DFT results

Within PET-OMat-S (machine-learned potential), TiTa3Si2 (Fmm2, orthorhombic) is found to have an average volume per atom of 16.0 Å3/atom.

Within DFT-PBEsol, Ba3As2Bi (P-62m) is found to have an average volume per atom of 37.9 Å3/atom.

Sn6STe5 (P-3m1) (-4.5% biaxial strain in the (10-10) plane) was studied in DFT-HSE06 (remark: doubtful), where its E_strained − E_unstrained equals 32.37 meV/atom.

RbCa2TaO5 (Immm, orthorhombic) was studied in DFT-r2SCAN, where its formation energy equals -3.03 eV atom⁻¹.

Within r²SCAN+SOC, TiNb2Ru5Al2 (P4/mmm) is found to have an average volume per atom of 14.6 Å3/atom.

Within DFT (LDA), TaRe2S5Se (P3m1, trigonal) is found to have a density of electronic states g(E) within roughly 0.2 eV on either side of the Fermi level of 0.820 states/eV per atom and a largest on-site spin moment of 0.001 μB.

Within r²SCAN-L, MnRhPtGa (F-43m) is found to have a magnetization M of 1.20 μ_B/atom.

Within SevenNet-0 (machine-learned potential), NbAuLi (Cmme) (on the lattice of NbAuAg) (remark: doubtful: it relaxed to a cell whose proportions differ from the given one's by over 8%) is found to have a minimum optical phonon frequency ω_min at the Γ point (imaginary modes negative) of 34.46 1/cm.

CdCo2P2 (I4/mmm, tetragonal) ((100) biaxial strain, ε∥ = +1.5%, ε⊥ = 0) was studied in PBEsol+DMFT, where its largest local d moment surviving at long times in the paramagnet equals 0.211 μB, its max. instantaneous d moment equals 1.372 μB and its ratio of the quasiparticle effective mass to the band mass equals 1.389.

Within SOGGA, Ag2Al (Cmcm, orthorhombic) is found to have an average volume per atom of 15.9 Å3/atom.

Within DFT-r2SCAN, ordered PbS0.8Se0.2 (C2/m, monoclinic) (remark: doubtful) is found to have an electron band mass of 0.17 m_0.

CdZn4Se4Te (Cm) was studied in DFT-PBEsol, where its computed bandgap equals 0.81 eV.

Within DFT-PBEsol, Ti3VCN (Imm2, orthorhombic) (remark: without LO-TO splitting) is found to have a maximum zone-center phonon frequency (no LO-TO splitting) of 770 1/cm.

MgAl4As4Se (R3m, rhombohedral) was studied in DFT-r2SCAN, where its volumetric mass density equals 3.611 g/cc, its average nearest-neighbor distance ⟨dNN⟩ equals 2.463 Å, its cell length a equals 4.035 Å, its c lattice constant equals 49.98 Å and its Mg-site bond length averaged over the 4 nearest neighbours equals 2.564 Å.

Within DFT-r2SCAN, CaYAsS (R3m) is found to have a formation energy of -2.07 eV atom⁻¹.

Within DFT-PBEsol, La4Ga2Pb3Ge3 (C2, monoclinic) is found to have a density of electronic states g(E) within roughly 0.4 eV on either side of the Fermi level of 0.493 states/eV per atom.

ordered Hg0.25Zn0.75S (P-43m, cubic) was studied in DFT-HSE06, where its computed bandgap equals 2.35 eV.

TaNb3Ni2 (Fmm2) was studied in DFT-r2SCAN, where its density of electronic states g(E) within roughly 0.4 eV on either side of the Fermi level equals 0.955 states/eV per atom, its largest normal-mode wavenumber at the simulation cell's Brillouin-zone center equals 326.3 1/cm and its Ta2Ni–Nb2Ni mixing energy (I4/mcm endmembers as reference) equals 1.259 meV/atom.

Mg2HfIn (C2/m, monoclinic) was studied in DFT-PBEsol, where its density of electronic states g(E) within roughly 0.4 eV on either side of the Fermi level equals 0.437 states/eV per atom.

Nb6As5P (P-62m, hexagonal) (lattice fixed to that of Mo6As5P) was studied in DFT-r2SCAN, where its computed bandgap equals 0.00 eV.

Within DFT (LDA), ordered In0.5Ga1.5Se2Te (Cm, monoclinic) is found to have an electron band mass of 0.09 m_0.

SiN3Cl (P21/m, monoclinic) was studied in DFT-r2SCAN, where its static k value equals 6.1.

Within mTASK, SiCl4 (I-42m) (on the lattice of SiBr4) is found to have a computed Eg^dir of 8.698 eV.

Zr3AgAu5Al3 (Imm2, orthorhombic) was studied in DFT-r2SCAN, where its formation energy equals -0.53 eV atom⁻¹.